At the r2SCAN level, Hf4Ru3CuSb4 in P-43m, #215 shows a calculated band-gap energy of 0.0 eV.

According to HSE06, Tl2O in P6_3mc, #186 has a calculated band-gap energy of 1.1 eV.

At the r2SCAN level, NaBiTe2 in Fd-3m, #227 shows a bulk elastic modulus of 31 GPa.

At the Boltzmann equation in PET-OMat, on a structure that the potential relaxed and DFT didn't level, Pb3BiNiNb3O13 in Cc, #9 (temperature: 300) shows a mode-averaged relative phonon linewidth ⟨Γ/ω⟩ (MLFF + BTE, 300 K) of 11.59 %.